Computed values

crystal; space group; system; method; remark; result
MnCo4Ga3; R-3m, #166; Fe substitutional on Co (FeCo) (8-fold site), 1 of 16 replaced; DFT-r2SCAN; doubtful; "total spin moment per cell 23.4 μ_B; max. atomic spin moment m_s 3.371 μ_B"
L12 Pd3Sn; Pm-3m, #221; Ta substitutional on Pd (TaPd), 1 of 24 replaced; r2SCAN+SOC; doubtful: it includes the strain energy of another functional's geometry; ΔE_sub 1.12 eV
CoPdNi4; Cmmm, #65; -; DFT-PBEsol; -; compression modulus 224 GPa
B20 RuGe; P2_13, #198; Os substitutional on Ru (OsRu), 1 of 16 replaced; DFT-r2SCAN; -; calculated E_LUMO − E_HOMO 0.165 eV
FrNbOBr4; C2, #5; neutral Br vacancy (VBr) (site 1 of 2), 35-atom supercell; RS-DDH; -; "calculated maximum bandgap in the neighbourhood of the Fermi energy 2.017 eV; calculated E_LUMO − E_HOMO 1.703 eV; total spin moment per cell 1 μ_B"
Nb2Ru2CN; Imma, #74; -; DFT-r2SCAN; -; atomic volume 12.1 Å^3/atom
TlGeSbBr6; P312; -; PET-OMat-S (machine-learned potential); -; "single-crystal elastic constant C44 5.13 GPa; ν_VRH 0.332; aggregate compressional wave velocity V_P 2.123 km s⁻¹; polycrystalline shear wave velocity 1.065 km s⁻¹; Debye temperature from elastic constants 105.7 K"
La2IrPd(110); P4/mmm, #123; d_slab = 5.0 Å; DFT-HSE06; doubtful: it includes the strain energy of another functional's geometry; specific surface energy 0.66 J/m^2
TaRuCo2; I4/mmm, #139; -; DFT-PBEsol; without LO-TO splitting; highest-frequency Γ mode without LO–TO splitting 244 1/cm
ScAuSn; P63mc; (10-10) surface, 15.7 Å film; r2SCAN+D3(BJ)-ATM; -; E_vac − E_F 4.64 eV
Cu6Zn; R-3, #148; -; DFT-PBEsol; -; formation energy per atom -0.04 eV atom⁻¹
Ru2Rh3Pt4; C2/m, #12; -; optB88-vdW; doubtful: it includes the strain energy of another functional's geometry; formation energy per atom -0.01 eV atom⁻¹
Ag2Cu2Al; P3m1, #156; -; SCAN+rVV10; -; D(E) averaged from about 0.4 eV below to about 0.4 eV above E_F 0.262 states/eV per atom
MgCdHgS3; P3m1, #156; Ga substitutional on Hg (GaHg) (site 2 of 2), 1 of 6 replaced; DFT-PBEsol; doubtful: the moment doesn't fit the electron count, so bands are partly filled on this k-mesh; "total spin moment per cell 0.555 μ_B; max. atomic spin moment m_s 0.049 μ_B"
Y5SiSe5(010); C2/m, #12; d_slab = 8.5 Å; PET-MAD-S 1.6 (machine-learned potential); -; specific surface energy 0.56 J/m^2
VPd6Cu5(010); Cmmm, #65; d_slab = 11.7 Å; DFT-HSE06; -; E_vac − E_F 4.58 eV